Calculated properties

Compound	Symmetry	Case	Theory	Remark	Result
gas-phase reaction WF3 → WF2 + F	-	-	r2SCAN+rVV10//PBE0-D3(BJ)	spin-orbit coupling is treated only roughly; a ground state's spin is unsure	reaction enthalpy at 298 K 577.0 kJ/mol
SiCl4 adsorbed on tetragonal MoSi2(110) with mixed Mo/Si termination	-	-	rev-vdW-DF2	-	zero-point energy change on adsorption -0.02 eV; net Bader charge on the adsorbate -0.94 e; work function change on adsorption (one adsorbate per 1.25 nm²) 0.62 eV; highest harmonic wavenumber of the adsorbate 513 cm-1
rhombohedral indium gallium zinc oxide	R3m	Er dopant on an In site, modeled as ordered, uncharged defects at 1E20/cm³	r2SCAN + T-matrix and Boltzmann transport	this method missed its lab check; the real, disordered material conducts heat much less well	mean phonon-defect scattering rate from the mass change alone (0.5 THz) 0.0033 ns⁻¹; mean phonon-defect scattering rate from the mass change alone (1 THz) 0.055 ns⁻¹; mean phonon-defect scattering rate from the mass change alone (1.5 THz) 0.37 ns⁻¹; mean phonon-defect scattering rate from the mass change alone (2 THz) 2.2 ns⁻¹; mean phonon-defect scattering rate from the mass change alone (3 THz) 11 ns⁻¹; mean phonon-defect scattering rate from the mass change alone (4 THz) 20 ns⁻¹
the aqueous cleavage of the Si-O bond of Si(OH)2-O in the ring Si(OH)2O(SiH2O)3 (a cluster model of SiO2) by water (helped by H3PO4)	-	3 further explicit waters, etchant at 1 mol/L, associative path	ωB97M-V/SMD//B3LYP-D4	this method missed its lab check	gas-phase electronic part of the Gibbs energy barrier at 25 °C 3.9 kJ/mol; continuum solvation part of the Gibbs energy barrier at 25 °C 2.7 kJ/mol; zero-point part of the Gibbs energy barrier at 25 °C 19.6 kJ/mol; thermal enthalpy part of the Gibbs energy barrier at 25 °C -6.7 kJ/mol; entropic (-TΔS) part of the Gibbs energy barrier at 25 °C 74.5 kJ/mol